First-principles data

1. gaseous BCl3(SMe2), name: trichloro(dimethyl sulfide)boron: r2SCAN-D4//ωB97X-D3(BJ) (remark: not checked against measurements) VIE 9.69 eV, adiabatic ionization potential (cation consists of loosely bound fragments) 8.67 eV, adiabatic EA (anion relaxes to weakly associated fragments) 0.93 eV, vertical detachment energy (VDE) of the anion as a loosely bound fragment complex 4.16 eV
2. bare Ru(0001), (benzene)(1,3-cyclohexadiene)ruthenium adsorbed, 1.01 nm² cell, gas at 10 Pa: transition-state theory on rev-vdW-DF2//r2SCAN+rVV10 (remark: this method missed its lab check on desorption; crowded by its periodic images; the adsorbed molecule has a nearly broken bond) common logarithm of the fraction of sites occupied by the intact molecule at equilibrium at 250 °C, disregarding reactions 0.0
3. the first transition state in the aqueous cleavage of the Si-Ge bond of SiH3-GeH3 (a cluster model of SiGe) by OH⁻, 3 further explicit waters, etchant at 1 mol/L, associative path; at this point: Si-O forms: ωB97M-V/SMD//B3LYP-D4 WBI(Si–Ge_leaving) 0.99, net atomic charge of the silicon centre from intrinsic atomic orbitals 0.48 e, intrinsic atomic orbital (IAO) charge of the departing germanium 0.21 e, Wiberg index for the partially formed Si-O bond 0.14
4. SiC (silicon carbide) (space group #216), in shear on (111) along [-1-12], other stresses relaxed: DFT (r2SCAN) shear stress (true) at 21% applied shear strain 42.2 GPa, shear stress (true) at 24.5% applied shear strain 48.5 GPa, shear stress (true) at 28% applied shear strain 52.9 GPa, shear stress (true) at 30.4% applied shear strain 54.5 GPa, shear stress (true) at 31.5% applied shear strain 54.3 GPa, shear stress (true) at 32.4% applied shear strain 53.4 GPa
5. the reaction Ni(acac)* → Ni(CH3C(O)CHC(CH2)O)* + H* on Ni(111), acac: acetylacetonate: rev-vdW-DF2 breaking C-H bond distance at the TS 1.45 Å, magnitude of the imaginary frequency at the transition state in the rigid-slab approximation 830 1/cm, net Bader charge of the adsorbate at the transition state -0.29 e, ZPE correction to Ea,fwd -0.19 eV
6. a free-standing (110) film of 8 cation layers cut from polar orthorhombic (Pca21) HfO2, polar axis c, with 1 H2O taken up on each face per 36 Å² cell: LDA on r2SCAN+rVV10 geometries (remark: the same calculation in r2SCAN+rVV10 missed its lab check) E_surf (mean of both faces, relative to the crystal and free H2O at 0 K) 0.82 J m-2, [E(slab + n H2O) − E(bare slab) − n E(H2O)]/n -2.400 eV
7. amorphous SiO2 with 4.1 OH per nm², H2 adsorbed on a full inhibitor layer of trimethoxy(phenyl)silane (bound by SiPh(OMe)3 + H* → SiC8H11O2* + CH4O; 2.1 per nm²), 1.45 nm² cell: r2SCAN+rVV10 (remark: one patch of a glass that a learned potential made; the slab has a lower form) Δμ per cell on adsorption (positive for positive end outward) -0.01 e Å, vibrational zero-point term in the adsorption energy 0.04 eV, entropy of adsorption in the harmonic approximation at 250 °C and 1 bar -57 J/(mol K)
8. C (space group Fd-3m), Cl on C's site, charge -1, 2 unpaired electrons: DFT (r2SCAN) separation between the chlorine atom and each of its 2 nearest carbon atoms 1.73 Å, spring constant along the Cl–C axis for each of the 2 nearest C atoms 5.6 eV/Å², 3rd to 4th shortest Cl–C interatomic distance 2.08 Å, spring constant for stretching between chlorine and the 3rd to 4th closest carbon atoms 9.5 eV/Å²
9. gas-phase reaction Si(OMe)3(OiPr) → SiH(OMe)3 + Me2CO: ωB97M(2)//PBE0-D3(BJ) (remark: not checked against measurements) enthalpy of activation, ΔH‡, at T = 298 K for one step 292.4 kJ/mol
10. clean TiN(100), C atom (bonded to H and 2 C, and to Ti of the surface; one of 2 alike) of intact adsorbed benzaldehyde, coverage 0.86 per nm²: r2SCAN+rVV10 internuclear distance of the carbon-hydrogen bond 1.09 Å, minimum C–C bond length 1.42 Å, maximum C–C bond length 1.43 Å, C(adsorbate)-Ti(surface) bond distance 2.68 Å, height along the surface normal, measured from the adsorbate-free slab's topmost heavy atom 2.5 Å
11. the gas-phase ion-pair formation e⁻ + AlBr3(OMe2) → AlBr2(OMe2)⁺ + Br⁻ + e⁻: CCSD(T)//ωB97X-D3(BJ) (remark: not checked against measurements) thermochemical threshold Eth(0 K) 7.09 eV
12. 2H-tungsten disulfide (space group #194), Na_W: DD-RSH-CAM most positive thermodynamically stable charge state 0.00 e, lowest stable charge state -2 e
13. F on O's site in amorphous In-Ga-Zn oxide (In:Ga:Zn = 5:1:6), at an O site originally bonded to Ga at 1.90 Å, Zn at 1.97 Å, In at 2.11 Å, Zn at 2.12 Å, Fermi level at the conduction band minimum, against ½F2 and ½O2: DD-PBE0 (remark: a learned potential made the glass; not checked against measurements; one site in one model) E_form, charge state +1 -0.98 eV
14. clean surface of InGaZnO4 in the amorphous phase, N atom (in C6H18N3Si; bonded to 2 C and Si, and to Zn of the surface) of reacted SiH(NMe2)3 (split into C6H18N3Si (on O and Zn) and H (on Ga)), coverage 0.86 per nm²: PBEsol ΔSCF on r2SCAN+rVV10 geometries (remark: not checked against measurements; one small patch, and a learned potential made the glass; other products may be lower) N 1s binding energy shift with respect to N bound to 2 C and one Si in gaseous tris(dimethylamino)silane 1.41 eV
15. amorphous Ga-Zn oxide (Ga:Zn = 5:1), Ga atom (bonded to 4 O; 3.25 Å from the defect) at an O vacancy (charge +2; the missing O was bonded to 3 Ga and 1 Zn; nearest metals Ga at 2.1 Å, Ga at 2.3 Å, Ga at 2.8 Å, Zn at 2.9 Å and Ga at 3.1 Å): HSE06 on r2SCAN geometries (remark: such values missed their lab check; a learned potential made the glass; includes a lasting rearrangement of the glass; the sign means little, as η is near 1) nuclear quadrupole coupling constant C_Q of ⁷¹Ga -23.3 MHz
16. gas-phase dissociative ionization e⁻ + Ru(CO)(CNMe) → Ru(CNMe) + CO⁺ + 2 e⁻, CNMe: methyl isocyanide: r2SCAN-D4//ωB97X-D3(BJ) (remark: not checked against measurements; a ground state's spin is unsure) thermochemical threshold Eth(0 K) 16.13 eV
17. CaTiO3 (perovskite, 8 f.u. cell, 2 La in place of Ca, 2 Al in place of Ti), one quasi-random cell, stress-free, space group P1: r2SCAN+rVV10 (remark: not checked against measurements) average bond length at the La sites 2.579 Å, length of the shortest bond to any lanthanum atom 2.407 Å, effective CN of La atoms 9.5, largest deviation of La from its ideal lattice site 0.13 Å, average bond length at the Ca sites 2.513 Å, length of the shortest bond to any calcium atom 2.348 Å
18. reaction Rh(cod)(Cp)* → Rh(cyclo[CCHCHCHCH])(cod)* + H* on Rh(211), cod: 1,5-cyclooctadiene: harmonic transition-state theory on r2SCAN+rVV10//rev-vdW-DF2 (remark: the same calculation in rev-vdW-DF2 missed its lab check on barriers; the slab's lower magnetic state isn't used) log10 of the rate constant of the forward reaction in s⁻¹ at 200 °C 10.7, log10 of the rate constant of the forward reaction in s⁻¹ at 300 °C 11.1, log10 of the rate constant of the forward reaction in s⁻¹ at 400 °C 11.5, log10 of the reverse rate constant in s⁻¹ at 300 °C, per site at unit coverages -0.6, log10 of the reaction probability per incident gas molecule at 300 °C 0.0
19. reaction Mo((CH3)3CN)2(N(CH3)2)2(g) + NH3(g) → Mo(s) + 5 CH3NCH2(g) + 2 CH4(g): ωB97M(2) with measured sublimation enthalpies (remark: the same calculation in ωB97M-V missed its lab check) ΔH(298 K) of reaction 4.34 eV
20. TS of the silylation RhCl(CO)2(g) + Si2Cl6(g) → Rh(SiCl3)(CO)2(g) + SiCl4(g), singlet path, step 2 of 2: ωB97X-D3(BJ) silicon–chlorine distance for the bond that the reaction forms 2.13 Å, Mayer bond index of the Si-Cl bond that the reaction creates 0.91
21. substitutional N on one S site with an adjacent S vacancy on the opposite side of free-standing monolayer 2H-MoS2: r2SCAN+rVV10 equilibrium charge state at midgap 0.00 e
22. WS2 (2H polytype, P63/mmc) containing 7.7×10²⁰ Ta atoms per cm³ on 4.17% of its W lattice sites, bulk layered crystal, periodic array of neutral dopants, at the undoped r2SCAN+rVV10 lattice, no spin-orbit coupling: r2SCAN on r2SCAN+rVV10 geometries (remark: not checked against measurements) number of free holes per dopant atom 1
23. SiF3I* on NiSi(010) (Ni/Si termination, cell with b < a < c): rev-vdW-DF2 (remark: this method missed its lab check on binding energies) harmonic-oscillator adsorption free energy at 10 Pa, 200 °C 0.81 eV, harmonic-oscillator adsorption free energy at 10 Pa, 300 °C 1.05 eV, harmonic-oscillator adsorption free energy at 10 Pa, 400 °C 1.29 eV
24. W(110) surface carrying 3.5 adsorbed oxygen atoms per nm², with no termination before adsorption, 0.85 nm² cell: r2SCAN+rVV10 (remark: from a provisional projection) mean ICOHP of the intact W–W back bonds before modification, for surface W bonded to 1 O of the added atoms -2.60 eV, ⟨ICOHP⟩ of intact W–W backbonds, after modification, surface W with 1 added O -2.40 eV
25. Ge(100)-(2×1), with one H on each dimer atom, etch step (*Ge)GeF3 + HF(g) + H2O(g) → *GeH + GeF4(g) + H2O(g) (HF breaking the last Ge-Ge back bond, with H2O as the proton's relay; once the site has reacted with 2 HF), 1.28 nm² cell: rev-vdW-DF2//r2SCAN+rVV10 (remark: not checked against measurements) energy of co-adsorption of both molecules prior to reaction (exothermic negative) -0.99 eV
26. amorphous InGaO_x (In/Ga = 3/1), In atom (bonded to 6 O; 3.57 Å from the defect) at interstitial H (charge -1; as H on metal; nearest metals In at 1.9 Å, In at 2.0 Å, Ga at 3.0 Å, In at 3.1 Å and In at 3.4 Å): LAK on r2SCAN geometries (remark: such values missed their lab check, which had only other elements; a learned potential made the glass; usually not the lowest form at this charge; includes a lasting rearrangement of the glass) nuclear quadrupole interaction constant C_Q(¹¹⁵In) -252 MHz
27. reaction Ir(hfac)(CO)2* + O* → Ir(CF3C(O)CC(CF3)O)(CO)2* + OH* on Ir(111), hfac: hexafluoroacetylacetonate: rev-vdW-DF2 (remark: this method missed its lab check) E_act vs. separately adsorbed reactants 1.55 eV
28. gas-phase dissociation AsCl2(OEt) → AsCl(OEt) + Cl: PBE0-D3(BJ)//ωB97X-D3(BJ) (remark: not checked against measurements) D_0 3.40 eV
29. formation of CH2C(C)CH2* and H* from CH3C(C)CH2* on the Mo/N-terminated β-Mo2N(001) slab: optB88-vdW//rev-vdW-DF2 (remark: the same calculation in rev-vdW-DF2 missed its lab check) Ea from the adsorbed reactant 0.43 eV
30. the gas-phase ion-pair formation e⁻ + GaCl3(NCMe) → GaCl2(NCMe)⁺ + Cl⁻ + e⁻, NCMe: acetonitrile: ωB97M-V//ωB97X-D3(BJ) (remark: not checked against measurements) thermochemical threshold Eth(0 K) 7.15 eV
31. gaseous SiMe3(nPr), name: trimethyl(propyl)silane: ωB97M-V without VV10//ωB97X-D3(BJ) dipole moment 0.02 D
32. dissociation step I2* → 2I* on the Si-terminated t-MoSi2(112) surface: harmonic transition-state theory on rev-vdW-DF2 (remark: this method missed its lab check on barriers; the saddle is mainly another motion than the bond's breaking) log10 of the rate constant of the forward reaction in s⁻¹ at 200 °C 11.5, log10 of the rate constant of the forward reaction in s⁻¹ at 300 °C 11.7, log10 of the rate constant of the forward reaction in s⁻¹ at 400 °C 11.7, log10 of the reverse rate constant in s⁻¹ at 300 °C, per site at unit coverages -5.1, log10 of the reaction probability per incident gas molecule at 300 °C 0.0